Formula; System; Theory; Remark; Result
corundum (alumina); Pt_Al, lowest-energy configuration for each charge state; HSE06; not checked against measurements; "relaxation volume in charge state +1 with the Fermi level at the valence band maximum 6.5 Å^3; charge-state +1 relaxation volume, Fermi level pinned to the conduction band edge 14.7 Å^3; dΔE_f/dε for (001) in-plane biaxial strain (positive in tension), q = +1, εF = 0 at the VBM -87 meV/%; rate of change of formation energy with axial tensile strain, stress applied along [100] only, charge +1, electron chemical potential at the valence band maximum -31 meV/%"
baddeleyite (zirconia); Ca_Zr–F_O center, lowest-energy configuration for each charge state; HSE06; not checked against measurements; "relaxation volume in charge state -1 with the Fermi level at the valence band maximum 7.1 Å^3; charge-state -1 relaxation volume, Fermi level pinned to the conduction band edge 7.7 Å^3; dΔE_f/dε for (001) in-plane biaxial strain (positive in tension), q = -1, εF = 0 at the VBM -145 meV/%; rate of change of formation energy with axial tensile strain, stress applied along [100] only, charge -1, electron chemical potential at the valence band maximum -83 meV/%"